corundum (alumina), defect pair of aluminum-site magnesium and oxygen-site nitrogen, charge 0, spin 1, about C1 symmetry, nucleus: Al with 5 O at 1.83 to 1.96 Å and 1 N at 1.93 Å, 1.93 Å from the atom with the most spin | DD-PBE0 on HSE06 geometries (remark: the isotropic part lacks core polarization) | isotropic component of the aluminum-27 hyperfine interaction: -17.0 MHz | b(²⁷Al) = (A$_{∥}$ − A$_{iso}$)/2: 2.10 MHz
wurtzite AlN (space group P63mc), Tc on Al's site, charge +2, spin 1, about C3v symmetry, nucleus: Al with 4 N at 1.86 to 1.96 Å, 3.18 Å from the atom with the most spin, mean of 6 alike | DFT-HSE06 (remark: the isotropic part lacks core polarization) | isotropic component of the aluminum-27 hyperfine interaction: 8.43 MHz | b(²⁷Al) = (A$_{∥}$ − A$_{iso}$)/2: 1.25 MHz
anatase TiO2 (space group I41/amd), Al on Ti's site next to F on O's site, charge +1, spin 1/2, about C1 symmetry, nucleus: Al with 5 O at 1.84 to 1.94 Å and 1 F at 1.90 Å, part of the defect, 1.94 Å from the atom with the most spin | DFT-HSE06 (remark: a lower, rearranged state exists; the isotropic part lacks core polarization) | isotropic component of the aluminum-27 hyperfine interaction: -16.5 MHz | b(²⁷Al) = (A$_{∥}$ − A$_{iso}$)/2: 1.14 MHz
bixbyite indium oxide, defect pair of indium-site aluminum and oxygen-site nitrogen, charge +2, spin 1/2, on the In site with 6 O at a mean 2.19 Å, about C1 symmetry, nucleus: Al with 4 O at 1.85 to 1.96 Å and 1 N at 1.91 Å, part of the defect, 1.91 Å from the atom with the most spin | DFT-HSE06 (remark: the isotropic part lacks core polarization) | isotropic component of the aluminum-27 hyperfine interaction: -22.8 MHz | b(²⁷Al) = (A$_{∥}$ − A$_{iso}$)/2: 1.40 MHz